crystal; space group; system; experiment; method; result
Na₃PTe₄; Pmn2₁; -; -; hybrid DFT (HSE06); calculated lowest direct bandgap 1.802 eV
Ir₂As₃N; P2₁; -; -; HSE03; calculated lowest direct bandgap 0.770 eV
BaLuCuS3; Cmcm; -; -; mBEEF; calculated lowest direct bandgap 1.772 eV
C4H7BrINS2; Cc; -; -; DSH; calculated lowest direct bandgap 4.612 eV
AgAlSiS4; C2; -; -; HSEsol; calculated lowest direct bandgap 3.188 eV
Sn₂MgO₃; C2/m; biaxial ε∥ = -3%, (001) plane; -; rev-vdW-DF2; calculated lowest direct bandgap 1.947 eV
RbIBr₂; R3̄m; -; -; DFT-PBEsol; calculated lowest direct bandgap 2.211 eV
stannite SnHgCu₂Se₄; I4̄2m; biaxial ε∥ = +1%, (001) plane; unstrained SnHgCu2Se4 (stannite, I-42m): band gap 0.17 eV (300 K, direct); hybrid DFT (HSE06); calculated lowest direct bandgap 0.257 eV
SnCd₄SiO₈; P2/m; P = 3 GPa; -; HSE06@PBE; calculated lowest direct bandgap 2.360 eV
ZnNa₂SiTe₄; I4̄; -; -; SCAN0; calculated lowest direct bandgap 3.535 eV
B3 BeTe; -; uniaxially strained by +2.4% along [110]; unstrained BeTe (F-43m): smallest direct gap 4.2 eV; DFT-PBEsol; calculated lowest direct bandgap 3.396 eV
Pd₂GeS₆; C2/m; -; -; HSE06+D3(BJ); "calculated lowest direct bandgap 1.379 eV; median optical excitation energy 3.150 eV"